When Rb4GaVF12 in P-3m1, #164 (-3% uniaxial strain parallel to [0001]) is calculated with GGA-PBE, the calculated bandgap energy is 1.07 eV.

We ran GGA-PBE on Mo4AlSe8 in F-43m, #216 and found that its mass density is 6.376 g cm⁻³, its average nearest-neighbor distance ⟨dNN⟩ is 2.455 angstrom, its a-axis length is 10.28 angstrom and its ⟨d⟩ from the Al site to its 4 NNs is 2.424 angstrom.

When Ca2BiNbO6 in Amm2, #38 (in the unit cell of Sr2BiNbO6) is calculated with GGA-PBEsol, the bulk modulus K is 33 GPa.

We ran DFT-LDA on Li4CuAsF3 in P6/mmm, #191 and found that its calculated bandgap energy is 0.00 eV.